Simulation summary

compound & system & theory & remark & peak cross-section of the O K-edge absorption (1st of 4 peaks) [Mb] & peak cross-section of the O K-edge absorption (2nd of 4 peaks) [Mb] & peak cross-section of the O K-edge absorption (3rd of 4 peaks) [Mb] & peak cross-section of the O K-edge absorption (4th of 4 peaks) [Mb] \\
\hline
amorphous InGaZnO4 & O atom (neighbours Zn at 1.94 Å (which has 4 O), Zn at 2.08 Å (6 O), In at 2.10 Å (6 O), Zn at 2.13 Å (5 O)), defect-free, quenched sample 7, 1 eV broadening, energy scale calibrated to ZnO's measured peak & LAK with a full core hole on r2SCAN geometries & not checked against measurements; a learned potential made the glass & 1.01 & 0.82 & 0.73 & 0.44 \\